Simulation summary

| compound | symmetry | case | method | remark | result |
|---|---|---|---|---|---|
| Cl on O's site in amorphous In-Ga oxide (In:Ga = 3:1) | - | Fermi level at the conduction band minimum, against ½Cl2 and ½O2 | HSE06 (relaxed in HSE06) | a learned potential made the glass; not checked against measurements; some sites trap no further electrons | σ(E_f) over sites, q = +1 0.37 eV |
| clean InP(001)-2×4 with mixed dimers | - | reaction AsH3(g) → AsH2* + H* (dissociative adsorption; AsH2 goes to the In atom and H to the P atom) at the two atoms of one dimer (bare In and bare P), 2.77 nm² cell | RPBE//r²SCAN+rVV10 | r2SCAN+rVV10 missed its lab check on barriers | Ea from the adsorbed state 0.67 eV; relative energy of the transition state (zero = separated reactants) 0.70 eV; reverse barrier 1.40 eV |
| breakup of the free negative ion SiHI⁻ into SiI⁻ and H fragments | - | - | ωB97M-V//ωB97X-D3(BJ) | not checked against measurements | ΔE_diss(0 K) 3.08 eV |
| TiO2 in the rutile structure | - | C2 phase, (111) film, 25% of the mismatch to SnO2 accommodated by strain | DD-PBE0 on r²SCAN+rVV10 geometries | not checked against measurements; its symmetry isn't settled | calculated energy gap 3.03 eV |
| OH adlayer/TiSi(210) (Si-terminated, b < c < a) | - | surface cell area 0.97 nm² | rev-vdW-DF2 | not checked against measurements; the surface itself rearranges; lies above a mixture of thinner and denser layers in rev-vdW-DF2 | ΔEf per adsorbate at 14.4 nm^-2 vs. H2O(g) and H2(g), mean -0.86 eV |
| auricupride (AuCu3) | - | - | r²SCAN + spin-orbit coupling | not checked against measurements | ρ₀λ figure of merit in the constant-mean-free-path approximation 9.74 ×10⁻¹⁶ Ω m² |
| alpha-quartz silica | P3221 | Au_i migration, path: the lowest for long-range travel along one line, charge +1 | r²SCAN | a rival form or path lies close; not checked against measurements | migration energy Em at ΔV/V0 = -1.5% (hydrostatic) 0.247 eV; migration energy Em at ΔV/V0 = +1.5% (hydrostatic) 0.207 eV; hopping barrier for (001) biaxial strain of -2% 0.285 eV; hopping barrier for (001) biaxial strain of +2% 0.175 eV; migration energy at -1% strain under uniaxial stress along [100], most favorable orientation 0.215 eV; migration energy at +1% strain under uniaxial stress along [100], most favorable orientation 0.188 eV |
| indium gallium oxide (amorphous, 1 In per 5 Ga) | - | O atom (neighbours Ga at 1.89 Å (which has 5 O), Ga at 1.96 Å (4 O), Ga at 2.02 Å (4 O), In at 2.58 Å (5 O); H at 2.29 Å; 1.7 Å from the defect) at an O vacancy holding one H (charge 0; as H on metal; the missing O was bonded to 3 Ga; nearest metals Ga at 1.7 Å, Ga at 1.8 Å, Ga at 2.2 Å, Ga at 3.4 Å and Ga at 3.5 Å) | HSE06 on r²SCAN geometries | not checked against measurements; a learned potential made the glass; it may ionize in a larger cell; this form is never the stable one in HSE06 | isotropic component of the ¹⁷O hyperfine tensor -135 MHz; ¹⁷O hyperfine coupling Axx (smallest-magnitude principal value) -117 MHz; intermediate-magnitude ¹⁷O A-tensor principal component -118 MHz; largest-magnitude principal component of the oxygen-17 hyperfine interaction -168 MHz |
| diamond (carbon) | - | Si-vacancy pair (Si_C–v_C), in the lowest-energy configuration along its migration path | HSE | the same calculation in r2SCAN missed its lab check | relaxation volume of the defect with charge -2, electron chemical potential at the VBM 3.1 Å^3; relaxation volume (charge state -2, electron reservoir at the CBM) 1.4 Å^3 |
| threefold-coordinated Si atom bonded to two N and one O, close to the Si4O5N2/Si(001) interface | - | 1.9 Å into the amorphous Si4O5N2 from interface 1, total charge 0, reaction: Si• + H2 → Si-H + H | HSE | one path at one site in one model; not checked against measurements | activation barrier in the forward direction 0.63 eV; reverse barrier 0.17 eV; reaction energy 0.46 eV |
| bare Cu(111) surface | - | reacted SOCl2 (split into OS (on Cu) and 2 × Cl (on Cu)), surface coverage 1.14 nm⁻² | r²SCAN on r²SCAN+rVV10 geometries | other products may be lower | Φ_(surface+adsorbate) 5.40 eV |
| H2S on clean NiSi(010) (Pnma setting, b the shortest axis) | - | undissociated, 0.89 molecules/nm² | vdW-DF2 | the thin slab distorts; the surface is metastable, as it has a lower form; at best metastable, as a reacted form is lower in r2SCAN+rVV10; a bond of the surface opens | shortest S-Ni bond length between adsorbate and surface 2.34 Å |
| decomposition of a surface-bound C6 chain to 2 CCC adsorbates on the (0001) surface of ruthenium | - | chain-C6: a chain of bare carbon atoms | harmonic transition-state theory on RPBE//rev-vdW-DF2 | - | lg(k_fwd/s⁻¹) at 200 °C 0.0; lg(k_fwd/s⁻¹) at 300 °C 2.1; lg(k_fwd/s⁻¹) at 400 °C 3.6; log10(k_rev/s⁻¹) at 300 °C, per site at unit coverages -1.1 |
| the gas-phase dissociative ionization e⁻ + Ir(iPr-amd)(CO) → Ir(iPr-amd)⁺ + CO + 2 e⁻ | - | iPr-amd: N,N'-diisopropylacetamidinato | PBE0-D3(BJ)//ωB97X-D3(BJ) | not checked against measurements | minimum energy thermochemically required for the reaction at 0 K 9.12 eV |
| bare monoclinic ZrO2(-111) | - | ordered monolayer of the thiol C6H6S (R-SH → RS* + H*, R = phenyl, H* on a surface anion) | BEEF-vdW on rev-vdW-DF2 geometries | not checked against measurements; a small difference, which magnifies errors; at one density or more, protons moved, so the layer isn't quite the equation's product | energy change per molecule added on taking the packing density from 2.25 to 4.51 per nm² (negative if energy is released) -0.2 eV |
| gas-phase reaction ZnH2 + H2O → ZnH(OH) + H2 | - | - | transition-state theory on r²SCAN-D4//PBE0-D3(BJ) | not checked against measurements; the barrier from the reactants' complex may be much higher | log10(k_obs/s⁻¹) under pseudo-first-order conditions, 100 Pa co-reactant, 200 °C -1.6; log10(k_obs/s⁻¹) under pseudo-first-order conditions, 100 Pa co-reactant, 300 °C -0.5; log10(k_obs/s⁻¹) under pseudo-first-order conditions, 100 Pa co-reactant, 400 °C 0.2 |